| compound | space group | case | method | strain along the (110) plane normal [%] |
|---|---|---|---|---|
| β-beryllium oxide | - | +3% biaxial strain in the (110) plane | r²SCAN | -1.490 |
| IrBa₂O₄ | I4/mmm, no. 139 | -1% biaxial strain in the (110) plane | r²SCAN | 0.765 |
| Ag₂BaSi₂ | I4/mmm, no. 139 | -2% biaxial strain in the (110) plane | r²SCAN | 1.843 |
| ZrCu₄S₄ | I4̄2m, no. 121 | -1.6% biaxial strain in the (110) plane | r²SCAN | 1.274 |
| GaB₂N₂P | I4̄m2, no. 119 | -0.5% biaxial strain in the (110) plane | r²SCAN | 0.343 |
| AgKC₂ | P4/mmm, no. 123 | -1.5% biaxial strain in the (110) plane | HSE | 0.421 |
| InZnScLu | I4/mmm, no. 139 | -3% biaxial strain in the (110) plane | r²SCAN | 4.148 |